Simulation summary

With DFT (PBEsol), we obtain for a (1 0 0) slab of C3 Nb1 Ta2 (C2/m) (13.3 Å film) a DOS near EF (about ±0.2 eV) of 0.253 states/eV per atom. With DFT (PBEsol), we obtain for a (0 1 0) slab of B2 Fe1 Ni1 (Amm2) (5.7 Å film) a DOS near EF (about ±0.2 eV) of 0.529 states/eV per atom, a spin polarization near EF of -25.70 % and a maximum local spin moment of 1.760 μ_B. With r2SCAN+D3(BJ), we obtain for tetragonal LaC2 (I4/mmm) a DOS near EF (about ±0.2 eV) of 0.312 states/eV per atom and an average Fermi velocity of 7.791 10⁵ m/s. Calculations on a (001)-oriented film of C1 Hf1 (about 12 Å thick) with DFT (PBE) yield a DOS near EF (about ±0.2 eV) of 0.146 states/eV per atom. Calculations on the (101) surface of Ni2TlSe2 (I4/mmm) (7.3 Å film) with r2SCAN meta-GGA yield a DOS near EF (about ±0.2 eV) of 0.947 states/eV per atom. With r2SCAN meta-GGA, we obtain for a (110)-oriented film of Al1 Ge1 La1 (about 8 Å thick, with In for the outermost Al) a DOS near EF (about ±0.2 eV) of 0.480 states/eV per atom. Calculations on a (110)-oriented film of Nb1 Ta1 Tc2 (about 9 Å thick, with Hf for the outermost Ta) with DFT (PBEsol) (remark: doubtful) yield a DOS near EF (about ±0.2 eV) of 0.898 states/eV per atom. Calculations on dhcp Co (P63/mmc) with r2SCAN meta-GGA yield a DOS near EF (about ±0.2 eV) of 0.682 states/eV per atom, an average Fermi velocity of 4.081 10⁵ m/s, a spin polarization near EF of -63.84 % and a maximum local spin moment of 1.830 μ_B. Experimentally, Co (phase not stated) has an ordered moment of 1.71 μB (for Co, net of 3d and 4s parts, neutron diffraction).